First-principles data

* F-43m GaP(110) on F-43m BAs(110): r²SCAN+rVV10 work of separation 1.37 J/m², shortest distance across 1.97 Å, interface dipole -0.402 eV
* TaVO5 (100)/SnO2 (101) heterojunction: r²SCAN+rVV10 with HSE06 band edges valence offset (film less substrate) 0.286 eV, conduction offset (film less substrate) 0.931 eV
* tetragonal YSi2 (103) on SiSe2 (100): r²SCAN+rVV10 with HSE06 band edges (remark: this method failed a lab check: a barrier's change between two metals on one substrate) electron barrier 0.445 eV, hole barrier 2.21 eV
* Ti8ON3 [#12]: r2SCAN meta-GGA shear modulus 83 GPa, Young's modulus 217 GPa
* Cd(0001) on HfO2(210) (polar orthorhombic hafnia structure): r²SCAN+rVV10 with HSE06 band edges electron barrier 2.28 eV
* hexagonal CuAlO2 (10-10) covered by ScVO4 (101): r²SCAN+rVV10 work of separation 0.903 J/m², shortest distance across 1.89 Å, interface dipole -1.44 eV
* SrTiO3/CaZr0.5Ti0.5O3 on NaNbO3(001): a dielectric-dependent hybrid + SOC hole barrier from the first layer into the second 0.464 eV, calculated first layer's gap 3.48 eV, calculated second layer's gap 4.86 eV
* HgF2 (111)/GeS2 (001) heterojunction: r²SCAN+rVV10 with HSE06 band edges valence offset (film less substrate) -1.16 eV, conduction offset (film less substrate) -2.14 eV
* CaO (100) covered by KrF2 (101): r²SCAN+rVV10 work of separation 0.796 J/m², shortest distance across 2.15 Å, interface dipole 3.31 eV
* P4/mmm Sr2Nb5O9(001) on I-43d Th3P4(100): r²SCAN+rVV10 (remark: this method failed a lab check: work of separation) work of separation 1.44 J/m²
* Cu3VSe4 (110)/rhombohedral MoS2 (0001) heterojunction: r²SCAN+rVV10 with HSE06 band edges valence offset (film less substrate) 0.744 eV, conduction offset (film less substrate) 1.03 eV
* Pnnm CuSe2(101) on Pbcn MgTe2O5(110): r²SCAN+rVV10 with HSE06 band edges (remark: this method failed a lab check: a barrier's change between two metals on one substrate) electron barrier 2.16 eV, hole barrier 1.11 eV
* Cu3Au (111) covered by Ti2GaN (0001): r²SCAN+rVV10 work of separation 4.17 J/m², shortest distance across 2.51 Å, contact potential -0.112 eV
* YCu2Al5 [Immm]: r2SCAN meta-GGA energy of formation -0.38 eV/atom
* LaGaO3 (110) covered by Al (111), lattice match 3: r²SCAN+rVV10 shortest distance across 1.81 Å, interface dipole 0.865 eV
* In3Pt on amorphous Al2O3: r2SCAN meta-GGA (remark: a learned potential made the glass; this method failed a lab check: effective work function on HfO₂) effective work function 3.96 eV
* Cu23Ag17 [#1], (01-1) face: r2SCAN meta-GGA surface energy 1.22 J/m2
* monoclinic MoO2 (10-1) on Bi2O2Te (112): r²SCAN+rVV10 with HSE06 band edges (remark: this method failed a lab check: a barrier's change between two metals on one substrate) hole barrier 0.750 eV
* I4/mcm Hf2Ge(101) on Fm-3m Cu(111), fit 3: r²SCAN+rVV10 work of separation 3.01 J/m², shortest distance across 2.37 Å, contact potential -1.42 eV
* Ca2Pt3O8 (0001)/SnS2 (0001) heterojunction: r²SCAN+rVV10 with HSE06 band edges valence offset (film less substrate) 1.03 eV, conduction offset (film less substrate) 1.71 eV
* CaGa4O7 [#15], (100) face: r2SCAN meta-GGA surface energy 1.22 J/m2
* TiAl (101) covered by Al (111), lattice match 3: r²SCAN+rVV10 work of separation 2.76 J/m², shortest distance across 2.58 Å, contact potential -0.265 eV
* KTbS2 (0001) covered by Au (111), lattice match 3: r²SCAN+rVV10 (remark: this method failed a lab check: work of separation) work of separation 0.416 J/m²
* Cmcm YSi(111) on P212121 BaGeO3(001): r²SCAN+rVV10 shortest distance across 2.24 Å, interface dipole 2.00 eV